{"formula": "SiOCH, modeled as methylated amorphous SiO₂ with 2.8 Si-CH₃ and 1.4 OH per nm²", "case": "reaction C3H9Si* + H2 → C3H10Si + H* at a full inhibitor layer of (diethylamino)trimethylsilane (bound by SiMe3(NEt2) + H* → SiC3H9* + C4H11N; 0.7 per nm²), supercell area 1.45 nm², p_gas = 10 Pa", "xc": "transition-state theory on ωB97M-V//r2SCAN+rVV10", "remark": "r2SCAN+rVV10 missed its lab check on layers' densities and losses; one patch of a glass that a learned potential made; the slab may have a lower form", "log₁₀ of the net reaction rate per surface site (s⁻¹) at 150 °C, side reactions ignored": -29.5, "log₁₀ of the net reaction rate per surface site (s⁻¹) at 250 °C, side reactions ignored": -23.4, "log₁₀ of the net reaction rate per surface site (s⁻¹) at 350 °C, side reactions ignored": -19.2, "log₁₀ of the net reaction rate per surface site (s⁻¹) at 450 °C, side reactions ignored": -16.1}